DFT results

Task: estimate the MACE-MPA-0 (machine-learned potential) result for Ni3PtCu4 (P2/m).
Answer: volume per atom 12.1 A^3/atom

Task: estimate the hybrid DFT (HSE06) result for rhombohedral Au$_{3}$NbS$_{3}$Se (#160).
Answer: calculated direct band gap 2.159 eV and directional harmonic mean hole mass ⟨1/m$_{h}$*⟩⁻¹ 0.491 m_e